formula & space group & theory & calculated band gap [eV] \\
\hline
strontium platinum tin arsenide (SrPt$_{2}$SnAs) & P2$_{1}$/m & r2SCAN & 0.0 \\
RhPt2Bi4 & C2/m & HSE06 & 0.0 \\
Hf-Pt-Pb compound Hf$_{2}$PtPb & P4/mmm & LDA & 0.0 \\
calcium zinc phosphide (CaZnP) & C2/m & HSE06 & 1.1 \\